Computed values

Crystal; Symmetry; Case; Theory; Remark; Result; lab value
Na2SeCl2Br4; I4/m; -; MACE-MPA-0+D3(BJ) (machine-learned potential); -; volume 29 A^3/atom; -
monoclinic Nb2V2Pt; Pm; Pm ordering, 52% unlike pairs; r²SCAN; -; "theoretical density 10.35 g/cm3; mean nearest-neighbour (NN) spacing 2.619 Å; unit cell dimension a 5.229 Å; lattice constant b 4.410 Å; lattice constant c 6.860 Å; lattice angle β of the conventional cell 101.6 degrees"; -
monoclinic Co4PdNi; Cm; -; BEEF-vdW; -; "average DOS within approximately ±0.2 eV of the Fermi level 1.056 states/eV per atom; spin polarization around the Fermi energy -74.52 %; largest single-site spin moment (m_max) 1.752 Bohr magnetons"; -
cubic Lu4P3Bi; Pm-3m; -; r²SCAN; -; "longitudinal wave speed c_L in a polycrystal 4.226 km/s; polycrystalline shear wave velocity 2.567 km/s; Debye characteristic temperature from elastic data 295.3 K"; -
Zr3O; P6322; +0.5% biaxial strain in the (0001) plane; PBEsol; -; "average DOS within approximately ±0.2 eV of the Fermi level 0.701 states/eV per atom; total energy per atom referenced to zero strain 0.651 meV/atom; direction-averaged in-plane stress σ_ip (positive for tension) 1.254 GPa"; -
orthorhombic Pb2ScBiSn2O9; Cmmm; -; r²SCAN; -; E_form -1.8 eV atom⁻¹; -
monoclinic TiNiAl6; C2; -0.8% axial strain in the [100] direction; r²SCAN; -; "average DOS within approximately ±0.4 eV of the Fermi level 0.381 states/eV per atom; total energy per atom referenced to zero strain 0.502 meV/atom; uniaxial stress σ (positive in tension) -1.397 GPa"; -
cubic Ca2AlSbO6; Fm-3m; -; MS2; doubtful: it includes the strain energy of another functional's geometry; E_form -2.6 eV atom⁻¹; -
tetragonal CuAl8; I4/mmm; -; r²SCAN; -; average DOS within approximately ±0.2 eV of the Fermi level 0.305 states/eV per atom; -
cubic Rh7Si; Fm-3m; -; PET-OMat-S (machine-learned potential); -; E_form -0.2 eV atom⁻¹; -
trigonal TiNiAl3; P3m1; using the TiAgAl3 cell parameters; PBEsol; -; "reflectance (589 nm) 41.86 %; optical constant n at 589 nm 3.264; extinction coefficient at 589 nm 2.068; optical constant n at 193 nm 0.793; extinction coefficient at 193 nm 2.366"; -
monoclinic P3AsS6; P2_1/m; -; rev-vdW-DF2; -; P-site bond distance averaged over the first neighbor shell 2.467 Å; -
rhombohedral HfZr6N7; R-3m; 12 GPa; PBEsol; -; average DOS within approximately ±0.4 eV of the Fermi level 0.310 states/eV per atom; -
Ni4SiGe; Pmn21; -; r²SCAN; -; computed bandgap energy 0.0 eV; -
hexagonal Ca3Ta2O3S4; P6_3; -; r²SCAN; -; average DOS within approximately ±0.4 eV of the Fermi level 0.252 states/eV per atom; -
cubic Cs2InBiI6; Fm-3m; (111) biaxial strain, ε = +3%; TPSSh; -; computed min. direct gap 1.197 eV; -
tetragonal Zn2GeSiN4; I-42m; -; PET-OMat-S (machine-learned potential); without LO-TO splitting; top zone-centre optical mode 758 cm^-1; -
monoclinic Ag4In3Sn3; P2/c; -; HISS; -; average DOS within approximately ±0.4 eV of the Fermi level 0.322 states/eV per atom; -
rhombohedral TiIn2AlO6; R3; (0001) biaxial strain, ε = +2%; r²SCAN+SOC; -; "average DOS within approximately ±0.2 eV of the Fermi level 0.410 states/eV per atom; largest single-site spin moment (m_max) 0.730 Bohr magnetons; maximum absolute m_orb over all atomic sites 0.030 Bohr magnetons"; -
trigonal ordered Sr0.25Ca0.75Cu; P3m1; -2% axial strain in the [1-100] direction; BEEF-vdW; -; average DOS within approximately ±0.2 eV of the Fermi level 0.565 states/eV per atom; -
hexagonal Na3Ba3Sb2Bi; P-62m; -; LDA; -; harmonic average of the effective mass of holes over crystal directions 0.194 m₀; -
cubic MnFe2Si; Pm-3m; -; r²SCAN; "not the ground state; doubtful"; "average DOS within approximately ±0.4 eV of the Fermi level 0.757 states/eV per atom; spin polarization around the Fermi energy 84.33 %"; -
CuTiNS; R-3m; at 8 GPa; PBEsol; -; average DOS within approximately ±0.2 eV of the Fermi level 0.133 states/eV per atom; -
orthorhombic YCrO3; -; -0.8% axial strain in the [100] direction; HSE06; not the ground state; largest single-site spin moment (m_max) 2.838 Bohr magnetons; unstrained YCrO3 (orthorhombic perovskite, Pnma): ordered moment = 3 μB (for Cr, neutron diffraction)